Crystal, Case, Method, Remark, Result
clean (001) surface of C54-type TiSi2, "reaction Mo(cht)(CO)3 → C10H7MoO3* + H* (by C-H scission; Mo(cht)(CO)3 = tricarbonyl(cycloheptatriene)molybdenum), surface cell area 1.57 nm²", r²SCAN+rVV10, other bonds change too; the slab has a lower form, dTS(C–H) of the bond cleaved in the reaction 1.67 Å; lower bound for the imaginary normal-mode frequency of the first-order saddle point 1145 1/cm; ΔE_ZPE of the transition state with respect to the isolated reactants -0.20 eV
bare Mo(110) surface, "reaction SiPh(OMe)3 → C9H13O3Si* + H* (by C-H scission; SiPh(OMe)3 = trimethoxy(phenyl)silane), surface cell area 1.12 nm²", r²SCAN+rVV10, crowded by its periodic images, dTS(C–H) of the bond cleaved in the reaction 1.47 Å; lower bound for the imaginary normal-mode frequency of the first-order saddle point 1206 1/cm
bare W(110) surface, "reaction Hf(NEtMe)4 → C12H31HfN4* + H* (by C-H scission; Hf(NEtMe)4 = tetrakis(ethylmethylamido)hafnium), surface cell area 1.13 nm²", r²SCAN+rVV10, crowded by its periodic images, dTS(C–H) of the bond cleaved in the reaction 1.49 Å; lower bound for the imaginary normal-mode frequency of the first-order saddle point 1136 1/cm; ΔE_ZPE of the transition state with respect to the isolated reactants -0.14 eV